Computed values

According to rev-vdW-DF2, a nanosheet of 2H-TaS₂ (1L) has a density of states within about 0.2 eV of the Fermi energy of 0.752 states/eV per atom.
According to AM05, a Ni₃Al₄(001) slab in C2/m (film thickness 4.6 Å) (remark: doubtful) has a density of states within about 0.2 eV of the Fermi energy of 0.630 states/eV per atom.
According to DFT-PBE, the (100) surface of Pd2GeSi in Pmma (9.8 Å film) has a density of states within about 0.2 eV of the Fermi energy of 0.244 states/eV per atom.
At the DFT-r2SCAN level, the (110) surface of Pd in Fm-3m (21.9 Å film) shows a density of states within about 0.2 eV of the Fermi energy of 1.996 states/eV per atom.
At the DFT-PBEsol level, Ni₂GeSi in Pmc2₁ shows a density of states within about 0.2 eV of the Fermi energy of 0.274 states/eV per atom.
According to DFT-r2SCAN, the (100) surface of YMnAs2 in P4/nmm (3.9 Å film) has a density of states within about 0.2 eV of the Fermi energy of 0.634 states/eV per atom, a spin polarization near EF of 4.88 % and a highest spin magnetic moment among all atomic sites of 3.294 Bohr magnetons.
At the DFT (LDA) level, a TaSiAs(100) slab in P4/nmm (film thickness 8.7 Å) shows a density of states within about 0.2 eV of the Fermi energy of 0.469 states/eV per atom.
At the DFT-PBE level, a HfNi₂Si₂(100) slab in I4/mmm (film thickness 3.8 Å) shows a density of states within about 0.2 eV of the Fermi energy of 0.564 states/eV per atom.
According to DFT-PBE, IrO₂ in P4₂/mnm has a density of states within about 0.2 eV of the Fermi energy of 0.508 states/eV per atom.
At the DFT (LDA) level, MnCrGe₂ in Fm3̄m shows a density of states within about 0.2 eV of the Fermi energy of 0.778 states/eV per atom, a ⟨vF⟩ of 3.086 10⁵ m/s, a spin polarization near EF of -26.40 % and a highest spin magnetic moment among all atomic sites of 1.426 Bohr magnetons.
According to DFT-PBE, Sn4C3Ge in R3m has a density of states within about 0.2 eV of the Fermi energy of 0.197 states/eV per atom.
At the DFT-PBEsol level, the (10-10) surface of NiAs-type CrSb in P63/mmc (6.8 Å film) shows a density of states within about 0.2 eV of the Fermi energy of 0.582 states/eV per atom, a spin polarization near EF of 48.72 % and a highest spin magnetic moment among all atomic sites of 2.965 Bohr magnetons.
According to DFT (LDA), a nanosheet of CuFeI₄ in P2/m (2L) has a density of states within about 0.2 eV of the Fermi energy of 1.060 states/eV per atom, a spin polarization near EF of -36.40 % and a highest spin magnetic moment among all atomic sites of 3.453 Bohr magnetons.
According to vdW-DF-cx, Li₃In in I4/mmm has a density of states within about 0.2 eV of the Fermi energy of 0.390 states/eV per atom and a ⟨vF⟩ of 7.777 10⁵ m/s.
At the DFT (LDA) level, Ta₂Si in I4/mcm shows a density of states within about 0.2 eV of the Fermi energy of 0.576 states/eV per atom.
According to DFT (LDA), the (0001) surface of FeCo2 in P-3m1 (18.5 Å film) has a density of states within about 0.2 eV of the Fermi energy of 1.415 states/eV per atom, a spin polarization near EF of -48.85 % and a highest spin magnetic moment among all atomic sites of 2.290 Bohr magnetons.
According to DFT-PBEsol, Sn in Cmce has a density of states within about 0.2 eV of the Fermi energy of 0.565 states/eV per atom.
At the revPBE+D3(BJ) level, Au shows a density of states within about 0.2 eV of the Fermi energy of 0.282 states/eV per atom and a ⟨vF⟩ of 13.45 10⁵ m/s.
At the DFT (LDA) level, a HfZrN₂(110) slab in P4/mmm (film thickness 6.8 Å) shows a density of states within about 0.2 eV of the Fermi energy of 0.317 states/eV per atom.
According to DFT (LDA), a CoNiRu(010) slab in Imm2 (film thickness 5.3 Å) has a density of states within about 0.2 eV of the Fermi energy of 1.780 states/eV per atom.
At the DFT-PBEsol level, the (100) surface of NiZnSn8 in C222 (6.5 Å film) shows a density of states within about 0.2 eV of the Fermi energy of 0.344 states/eV per atom.
At the DFT-PBE level, TaNbGa6 in C2/m shows a density of states within about 0.2 eV of the Fermi energy of 0.179 states/eV per atom.
According to DFT-PBE, the (100) surface of TaNbN2 in Imm2 (5.9 Å film) has a density of states within about 0.2 eV of the Fermi energy of 0.628 states/eV per atom.
At the DFT-PBE level, TaNbAsP in Imm2 shows a density of states within about 0.2 eV of the Fermi energy of 0.159 states/eV per atom.
At the DFT-PBE level, a CsCl-type RuSi(110) slab (film thickness 12.5 Å) (remark: doubtful) shows a density of states within about 0.2 eV of the Fermi energy of 0.324 states/eV per atom.
At the DFT-PBE level, the (010) surface of HfZrN in Cmmm (11.5 Å film) shows a density of states within about 0.2 eV of the Fermi energy of 0.703 states/eV per atom.
At the DFT-PBE level, Ti₂CN in R3̄m shows a density of states within about 0.2 eV of the Fermi energy of 0.318 states/eV per atom.
At the DFT-r2SCAN level, CrSi2 in I4/mmm (remark: doubtful) shows a density of states within about 0.2 eV of the Fermi energy of 0.058 states/eV per atom.
At the PBE+D3(BJ) level, the (100) surface of CuSn4AuBi4 in C2 (6.6 Å film) (remark: doubtful) shows a density of states within about 0.2 eV of the Fermi energy of 0.377 states/eV per atom.
According to DFT-PBEsol, a MoAl₅(101̄0) slab in P6₃22 (film thickness 8.5 Å) has a density of states within about 0.2 eV of the Fermi energy of 0.529 states/eV per atom.
According to r2SCAN+rVV10, a LaB₆(111) slab in Pm3̄m (film thickness 7.2 Å) (remark: doubtful) has a density of states within about 0.2 eV of the Fermi energy of 0.087 states/eV per atom.
At the DFT-PBEsol level, a V₂C(101̄0) slab in P3̄m1 (film thickness 7.5 Å) shows a density of states within about 0.2 eV of the Fermi energy of 1.026 states/eV per atom.